Computed values

YMgIn₂ [P4/mmm]
functional: r2SCAN meta-GGA
4d-projected local density of states at the Fermi level per eV per yttrium atom: 0.56
5s-projected local density of states at the Fermi level per eV per indium atom: 0.028
5p-projected local density of states at the Fermi level per eV per indium atom: 0.21

Ti3Cu2Ga4 [C2/m]
functional: r2SCAN meta-GGA
3d-projected local density of states at the Fermi level per eV per titanium atom: 1.02
3d-projected local density of states at the Fermi level per eV per copper atom: 0.12
4s-projected local density of states at the Fermi level per eV per gallium atom: 0.008
4p-projected local density of states at the Fermi level per eV per gallium atom: 0.15

Sc6SnS4 [Cmcm]
functional: r2SCAN meta-GGA
3d-projected local density of states at the Fermi level per eV per scandium atom: 0.82
5s-projected local density of states at the Fermi level per eV per tin atom: 0.013
5p-projected local density of states at the Fermi level per eV per tin atom: 0.30
3p-projected local density of states at the Fermi level per eV per sulfur atom: 0.043

La2Pd3AuAl4 [P-4m2]
functional: r2SCAN meta-GGA
5d-projected local density of states at the Fermi level per eV per lanthanum atom: 1.13
4f-projected local density of states at the Fermi level per eV per lanthanum atom: 0.098
4d-projected local density of states at the Fermi level per eV per palladium atom: 0.23
5d-projected local density of states at the Fermi level per eV per gold atom: 0.12
3p-projected local density of states at the Fermi level per eV per aluminum atom: 0.73

Sn₄AsSeS₂ [P2/m]
functional: r2SCAN+rVV10
5s-projected local density of states at the Fermi level per eV per tin atom: 0.15
5p-projected local density of states at the Fermi level per eV per tin atom: 0.16
4s-projected local density of states at the Fermi level per eV per arsenic atom: 0.023
4p-projected local density of states at the Fermi level per eV per arsenic atom: 0.41
4p-projected local density of states at the Fermi level per eV per selenium atom: 0.16
3p-projected local density of states at the Fermi level per eV per sulfur atom: 0.25

Sr₂Ca₈Mg [C2/m]
functional: r2SCAN meta-GGA
4d-projected local density of states at the Fermi level per eV per strontium atom: 0.84
3d-projected local density of states at the Fermi level per eV per calcium atom: 0.61

Rh₃In₃Ga [R-3m]
functional: r2SCAN meta-GGA
4d-projected local density of states at the Fermi level per eV per rhodium atom: 0.87
5s-projected local density of states at the Fermi level per eV per indium atom: 0.035
5p-projected local density of states at the Fermi level per eV per indium atom: 0.25
4s-projected local density of states at the Fermi level per eV per gallium atom: 0.047
4p-projected local density of states at the Fermi level per eV per gallium atom: 0.27

FePtAl₂ [P4/mmm]
functional: r2SCAN meta-GGA
3d-projected local density of states at the Fermi level per eV per iron atom: 0.40
5d-projected local density of states at the Fermi level per eV per platinum atom: 0.19
3p-projected local density of states at the Fermi level per eV per aluminum atom: 0.18

Ca₂Au₂Sn [P4/mbm]
functional: r2SCAN meta-GGA
3d-projected local density of states at the Fermi level per eV per calcium atom: 0.27
5d-projected local density of states at the Fermi level per eV per gold atom: 0.040
5s-projected local density of states at the Fermi level per eV per tin atom: 0.038
5p-projected local density of states at the Fermi level per eV per tin atom: 0.51

Ca₄YPt₅ [P4/mmm]
functional: r2SCAN meta-GGA
3d-projected local density of states at the Fermi level per eV per calcium atom: 0.10
4d-projected local density of states at the Fermi level per eV per yttrium atom: 0.39
5d-projected local density of states at the Fermi level per eV per platinum atom: 0.11

Sc₃Ru₂In₃ [P-62m]
functional: r2SCAN meta-GGA
3d-projected local density of states at the Fermi level per eV per scandium atom: 0.66
4d-projected local density of states at the Fermi level per eV per ruthenium atom: 0.80
5s-projected local density of states at the Fermi level per eV per indium atom: 0.039
5p-projected local density of states at the Fermi level per eV per indium atom: 0.51

YSc₂AlO [P4/mmm]
functional: r2SCAN meta-GGA
4d-projected local density of states at the Fermi level per eV per yttrium atom: 1.01
3d-projected local density of states at the Fermi level per eV per scandium atom: 1.10
3p-projected local density of states at the Fermi level per eV per aluminum atom: 0.086
2p-projected local density of states at the Fermi level per eV per oxygen atom: 0.071

IrCuZn₂ [P4/mmm]
functional: r2SCAN meta-GGA
5d-projected local density of states at the Fermi level per eV per iridium atom: 0.42
3d-projected local density of states at the Fermi level per eV per copper atom: 0.039
3d-projected local density of states at the Fermi level per eV per zinc atom: 0.012

La8Ge3AsTe4 [R-3m]
functional: r2SCAN+rVV10
5d-projected local density of states at the Fermi level per eV per lanthanum atom: 0.30
4f-projected local density of states at the Fermi level per eV per lanthanum atom: 0.032
4s-projected local density of states at the Fermi level per eV per germanium atom: 0.001
4p-projected local density of states at the Fermi level per eV per germanium atom: 0.090
4s-projected local density of states at the Fermi level per eV per arsenic atom: 0.001
4p-projected local density of states at the Fermi level per eV per arsenic atom: 0.033

La₂Pt₃CuZn₄ [P-4m2]
functional: r2SCAN meta-GGA
5d-projected local density of states at the Fermi level per eV per lanthanum atom: 0.86
4f-projected local density of states at the Fermi level per eV per lanthanum atom: 0.11
5d-projected local density of states at the Fermi level per eV per platinum atom: 0.22
3d-projected local density of states at the Fermi level per eV per copper atom: 0.10
3d-projected local density of states at the Fermi level per eV per zinc atom: 0.010

La4CBiTe [Cmcm]
functional: r2SCAN+rVV10
5d-projected local density of states at the Fermi level per eV per lanthanum atom: 0.80
4f-projected local density of states at the Fermi level per eV per lanthanum atom: 0.090
2p-projected local density of states at the Fermi level per eV per carbon atom: 0.15
6s-projected local density of states at the Fermi level per eV per bismuth atom: 0.006
6p-projected local density of states at the Fermi level per eV per bismuth atom: 0.096
5s-projected local density of states at the Fermi level per eV per tellurium atom: 0.005